Calculated properties

With harmonic transition-state theory on optB88-vdW//rev-vdW-DF2, we obtain for the bimolecular surface reaction of MoF6 and AlH2 adsorbates to MoF5 and AlH2F adsorbates on the (110) face of molybdenum (remark: the same calculation in rev-vdW-DF2 missed its lab check on barriers; a lower path, on which other bonds change too, may exist; only an estimate, as no saddle converged) a log10 of the site-normalized backward rate constant in s⁻¹ at unit coverages, 300 °C of -11.0.
Calculations on an isolated system of one neutral gallium atom and one neutral zirconium atom (classical trajectories on the repulsive branch of the lowest potential curve found, Zr impinging on stationary Ga, laboratory impact energy) with scalar-relativistic r²SCAN (remark: not checked against measurements) yield a nuclear stopping cross-section Sn(E) at E = 231 eV of 483 eV Å², a nuclear stopping cross-section Sn(E) at E = 693 eV of 886 eV Å², a nuclear stopping cross-section Sn(E) at E = 2308 eV of 1610 eV Å² and a nuclear stopping cross-section Sn(E) at E = 6925 eV of 2590 eV Å².
Calculations on a Pt atom (bonded to 12 Pt at 2.74 to 2.85 Å; 4.6 Å into the electrode from the electrode's outer plane) in a stack of monoclinic HfO2(010) between Pt(111) electrodes with r²SCAN (remark: one small model of the interface) yield a ground-state QTAIM charge of Pt of 0.01 e.
Calculations on an O atom (neighbours Ga at 1.88 Å (which has 4 O), Ga at 1.93 Å (4 O), In at 2.11 Å (6 O), In at 2.51 Å (6 O); 2.37 Å from the defect) at an O vacancy holding one H (charge -1; as H on metal; the missing O was bonded to 1 In and 2 Ga; nearest metals In at 1.6 Å, Ga at 1.7 Å, Ga at 2.0 Å, Zn at 3.4 Å and In at 3.8 Å) in amorphous mixed oxide of indium, gallium and zinc in the atomic proportions 1:2:1 with r²SCAN (remark: not checked against measurements; a learned potential made the glass; metals trap two of the electrons, and in HSE06 such forms are almost never as stable as charge +1; without the cell's charged background, about 0.2 eV higher per unit of positive charge; with the core hole its sign may differ) yield an initial-state O 1s core-level binding energy shift relative to the O average in the defect-free film of -0.45 eV and a ΔEB(O 1s, initial state) with respect to the same site in the defect-free cell of -0.33 eV.